Simulation summary

RPBE gives GeNi (space group Pnma) (MnP prototype, b < a < c setting, pure shear stress on (101) along [010], other strains free to relax) (remark: not checked against measurements; the functionals may not fail in the same way) an engineering shear strain at peak shear stress of 10.5 %.
PBEsol predicts that TaN (space group P-62m) (ε-phase structure, in shear on (01-10) along [2-1-10], other stresses relaxed) (remark: not checked against measurements) has an engineering shear strain at peak shear stress of 24.5 %.
r2SCAN gives Ni3Al (space group Pm-3m) (L12 structure, in shear on (111) along [11-2], other stresses relaxed) (remark: not checked against measurements; in PBEsol an instability sets in before the peak) an engineering shear strain at peak shear stress of 15.2 %.
r2SCAN gives Al3Ru2 (space group I4/mmm) (Os2Al3-type crystal, [1-10] shear loading on (110), cell otherwise free to relax) (remark: not checked against measurements) an engineering shear strain at peak shear stress of 18.6 %.
PBEsol predicts that Co (space group Fm-3m) (pure shear stress on the (111) plane in the [11-2] direction) (remark: not checked against measurements; in PBEsol an instability sets in before the peak) has an engineering shear strain at peak shear stress of 15.7 %.
RPBE predicts that Sn (space group I41/amd) (white-tin-type structure, in shear on (110) along [001], other stresses relaxed) (remark: not checked against measurements; so low a stress is rough, and there may be a later peak; in r2SCAN an instability sets in before the peak) has an engineering shear strain at peak shear stress of 10.5 %.
PBEsol predicts that In2O3 (space group Ia-3) (bixbyite (Ia-3), shear system (011)[11-1] with the other five stress components relaxed) (remark: not checked against measurements; earlier instabilities weren't tested) has an engineering shear strain at peak shear stress of 26.2 %.
RPBE gives InP (space group P63mc) (wurtzite, (10-10)[-12-10] shear, all other stress components relaxed) (remark: not checked against measurements) an engineering shear strain at peak shear stress of 28 %.
optB88-vdW gives Se2W (space group P63/mmc) (2H polytype, pure shear stress on the (0001) plane in the [2-1-10] direction) (remark: not checked against measurements) an engineering shear strain at peak shear stress of 7.0 %.
PBEsol gives F2Sr (space group Fm-3m) (fluorite structure, (001)[110] shear, other stress components relaxed) (remark: not checked against measurements; in r2SCAN an instability sets in before the peak) an engineering shear strain at peak shear stress of 26.5 %.
r²SCAN+rVV10 predicts that S2W (space group P63/mmc) (2H polytype, pure shear stress on the (10-10) plane in the [-12-10] direction) (remark: not checked against measurements; in r2SCAN+rVV10 an instability sets in before the peak) has an engineering shear strain at peak shear stress of 21 %.
PBEsol predicts that Al3Sc (space group Pm-3m) (L1₂, (111) plane, [-1-12] shear direction, other stresses zero) (remark: not checked against measurements; in r2SCAN an instability sets in before the peak) has an engineering shear strain at peak shear stress of 31.5 %.
RPBE predicts that CdSe (space group F-43m) (pure shear stress on the (111) plane in the [11-2] direction) (remark: not checked against measurements; another distortion may set in much earlier) has an engineering shear strain at peak shear stress of 52.5 %.
r2SCAN gives CuI (space group F-43m) (pure shear stress on the (111) plane in the [-1-12] direction) (remark: not checked against measurements) an engineering shear strain at peak shear stress of 29.8 %.
RPBE gives Hf (space group P63/mmc) (in shear on (0001) along [1-100], other stresses relaxed) (remark: not checked against measurements) an engineering shear strain at peak shear stress of 14.8 %.
PBEsol gives In (space group I4/mmm) (body-centred tetragonal structure, in shear on (011) along [1-11], other stresses relaxed) (remark: not checked against measurements; in r2SCAN the structure is unstable, or nearly so, even before it's strained; so low a stress is rough, and there may be a later peak; the functionals may not fail in the same way; earlier instabilities weren't tested) an engineering shear strain at peak shear stress of 17.5 %.
r2SCAN predicts that Nb (space group Im-3m) (pure shear stress on the (112) plane in the [11-1] direction) (remark: not checked against measurements; the structure may change to another form before the highest stress; in r2SCAN an instability sets in before the peak) has an engineering shear strain at peak shear stress of 42 %.
r2SCAN predicts that CZr (space group Fm-3m) (pure shear stress on the (001) plane in the [110] direction) (remark: not checked against measurements) has an engineering shear strain at peak shear stress of 24.5 %.